{"formula": "gallium(III) nitride (GaN)", "case": "Ir(i), charge 0, spin 1/2, about Cs symmetry, nucleus: Ga with 4 N at 1.91 to 2.06 Å and 1 Ir at 2.43 Å, 2.43 Å from the atom with the most spin, mean of 2 alike", "xc": "DD-PBE0 on HSE06 geometries", "remark": "the sign means little, as η is near 1", "quadrupole coupling eQVzz/h of ⁶⁹Ga [MHz]": 26.7}
{"formula": "Si0.5Ge0.5(100), with OH on each dimer's Si and H on its Ge, on alternate sides of the row", "case": "surface Si atom (bonded to O and 2 Ge, and to 2 O of the adsorbate; 0.8 Å below the adsorbate-free surface's top heavy atom) beside intact adsorbed RuO4, coverage 0.82 per nm²", "xc": "r²SCAN+rVV10", "remark": "one random arrangement of the alloy; at best metastable, as a reacted form is lower; a bond of the surface opens", "bond length Si-O [Å]": 1.77, "shortest bond length Si-Ge [Å]": 2.46, "longest bond length Si-Ge [Å]": 2.53, "shortest bond length Si-O (to the adsorbate) [Å]": 1.68, "longest bond length Si-O (to the adsorbate) [Å]": 1.75}
{"formula": "α-cristobalite SiO2 cut along the (101) plane and hydroxylated to 4.9 Q³ Si–OH groups per nm²", "case": "etch step (*O)SiF3 + HF(g) + MeOH(g) → *OH + CH3OH(g) + SiF4(g) (HF breaking the last Si-O back bond, with MeOH as the proton's relay; once the site has reacted with 2 HF), 1.63 nm² cell", "xc": "r²SCAN+rVV10", "remark": "this method missed its lab check on barriers; the saddle may be that of another motion", "activation barrier (from the adsorbed state) [eV]": 0.57, "transition-state energy (relative to the separated reactants) [eV]": -0.85, "reverse barrier (from the adsorbed products) [eV]": 0.46, "overall barrier (largest rise from any state to a later one, desorption included) [eV]": 1.32}
{"formula": "bixbyite indium(III) oxide", "sg": "Ia-3", "case": "As(O), charge +2, spin 1/2, about C1 symmetry, nucleus: In with 6 O at 2.10 to 2.24 Å, 3.27 Å from the atom with the most spin", "xc": "PBEsol on HSE06 geometries", "remark": "this charge is never the stable one", "quadrupole coupling eQVzz/h of ¹¹⁵In [MHz]": 169, "net spin on the atom (in its Voronoi cell) [electrons]": 0.003}
{"formula": "reaction SiCl* → Cl* + Si* on Ru/Si-terminated CsCl-type RuSi(110) precovered with 6.2 P per nm²", "case": "0.97 nm² cell", "xc": "harmonic transition-state theory on r²SCAN+rVV10//rev-vdW-DF2", "remark": "the same calculation in rev-vdW-DF2 missed its lab check on clean surfaces' barriers; the surface itself rearranges; the barrier may be too high, as the path starts above the reactants' lowest state", "log10 of the backward rate constant in s⁻¹ (300 °C, per site at unit coverages)": 12.2}
{"formula": "hydroxylated hexagonal La2O3(0001), with 10.0 OH per nm²", "case": "reaction O-H* + O-Zr(NMe2)3* → (O)2Zr(NMe2)2* + HNMe2 (later ligand exchange; following O-H* + Zr(NMe2)4 → O-Zr(NMe2)3* + HNMe2; the grafted Zr is bonded to one O and two OH of the surface), 1.20 nm² cell", "xc": "r²SCAN+rVV10", "H-N distance at the transition state (a bond that the reaction forms) [Å]": 1.40, "O-H distance at the transition state (a bond that the reaction breaks) [Å]": 1.14, "Zr-N distance at the transition state (a bond that the reaction breaks) [Å]": 2.43, "lower bound on the transition state's imaginary frequency [cm-1]": 622}
{"formula": "bare bixbyite Y2O3(111)", "case": "etch step PF3(g) → F (on 3 Y) + PF2 (on 1 O and 1 Y) (PF3 breaking its P-F bond), 1.94 nm² cell", "xc": "HSE06-D3(BJ)//r²SCAN+rVV10", "remark": "not checked against measurements; the adsorbed state is a chemically bound adduct; the path starts from an adduct", "adsorption energy before reaction (negative if bound) [eV]": -1.20}
{"formula": "amorphous gallium zinc oxide with an atomic Ga:Zn ratio of 5:1", "case": "O atom (bonded to 3 Ga; 2.87 Å from the defect) at interstitial H (charge +1; as a hydroxyl; nearest metals Ga at 2.5 Å, Ga at 2.6 Å, Ga at 3.1 Å, Ga at 3.4 Å and Ga at 3.5 Å)", "xc": "HSE06 on r²SCAN geometries", "remark": "such values missed their lab check; a learned potential made the glass", "quadrupole coupling C_Q of ¹⁷O [MHz]": 5.62}
{"formula": "Ge-centred dangling bond with Si₂Ge back-bonds near the SiO2/Si0.25Ge0.75(001) interface with Si0.25Ge0.75 at its own relaxed lattice constant", "case": "0.9 Å into the Si0.25Ge0.75 from interface 1, total charge 0, reaction: Ge-H + HF → Ge-F + H2", "xc": "HISS", "remark": "one path at one site in one model; an end point may not be fully relaxed; not checked against measurements", "forward barrier [eV]": 2.03, "reverse barrier [eV]": 1.08, "reaction energy (final less initial state) [eV]": 0.95}
{"formula": "beta-Ga2O3 (010) (clean surface)", "case": "C atom (bonded to 3 H and C; one of 2 alike) of intact adsorbed iPrOH, coverage 0.73 per nm²", "xc": "r²SCAN on r²SCAN+rVV10 geometries", "remark": "the surface is metastable, as it has a lower form", "Bader charge of C (ground state) [e]": -0.04, "Bader charge of C (with the core hole, counting its charge) [e]": -1.13, "adsorbate's gain of Bader electrons with the core hole (which overstates the charge transfer)": 0.10, "range of the initial-state C 1s shifts over the like atoms (highest less lowest) [eV]": 0.13}
{"formula": "amorphous mixed oxide of indium, gallium and zinc in the atomic proportions 3:1:1", "case": "H atom (neighbours Zn at 1.62 Å (which has 3 O), In at 2.00 Å (5 O); nearest O at 2.52 and 2.53 Å) at an O vacancy with one H 3.9 Å away (charge -1; as H on metal; the missing O was bonded to 2 In and 1 Zn; the metals nearest to the vacant site are Ga at 1.1 Å, Zn at 1.8 Å, Zn at 2.0 Å, In at 3.3 Å and Zn at 3.4 Å)", "xc": "LAK on r²SCAN geometries", "remark": "such values missed their lab check, which had only other elements; a learned potential made the glass; it may ionize in a larger cell; metals trap two of the electrons, and in HSE06 such forms are almost never as stable as charge +1", "quadrupole coupling C_Q of ²H [MHz]": 0.057, "field-gradient asymmetry η": 0.40}
{"formula": "Ni2Si", "sg": "Pnma", "case": "Ga on Si's site", "xc": "r2SCAN meta-GGA", "Bader charge of Ga [e]": 0.40, "magnetic moment of Ga [μB]": 0, "relaxation volume [Å³]": 2.2, "shortest Ga-Ni distance [Å]": 2.35}
{"formula": "amorphous HfO2 with 6.7 OH per 100 Å², then with 5.0 OH per 100 Å² replaced by Cl", "case": "recoil ejection of HfCl from the surface, kick along the outward normal to the group HfCl as a whole, which has 3 Hf-O and 2 Hf-Cl bonds to the surface and whose Hf lies 2.36 Å below the highest atom, 1.19 nm² cell at 0 K", "xc": "PBEsol on r²SCAN geometries", "remark": "not checked against measurements; a learned potential made the glass", "frozen-atom removal energy (to take neutral HfCl far away with every atom frozen) [eV]": 18.92}
{"formula": "bare NiAl(110) surface", "case": "ordered monolayer of the thiol C6H6S (R-SH → RS* + ½ H2, R = phenyl)", "xc": "r²SCAN+rVV10 on rev-vdW-DF2 geometries", "remark": "this kind of calculation missed its lab check", "packing density with the lowest energy per molecule (out of 3.46 and 4.33) [molecules/nm²]": 4.33}
{"formula": "cubic ordered In0.25Al0.75P", "sg": "P-43m", "case": "Pt(In), an ordered alloy", "xc": "HSE06 hybrid DFT", "lowest stable charge [e]": -2}
{"formula": "Ru(0001)-(1×1)-H with H in all fcc hollows", "case": "C atom (in C16H40N4Ta, which has no bond to the surface; bonded to 2 H, N and C; one of 6 alike) of reacted Ta(NtBu)(NEt2)3 (turned into C16H40N4Ta (with H from the slab, with no bond to the surface)), coverage 0.63 per nm²", "xc": "RPBE ΔSCF on r²SCAN+rVV10 geometries", "remark": "not checked against measurements; other products may be lower; the hole is probably overscreened in this small cell; a charge-transfer final state, so the main line may lie higher", "core-level C 1s binding-energy shift (relative to C bonded to 2 H, N and C in gaseous Ta(NtBu)(NEt2)3, a mean over 6 such atoms, after adding the adsorbate-free surface's work function) [eV]": 1.06}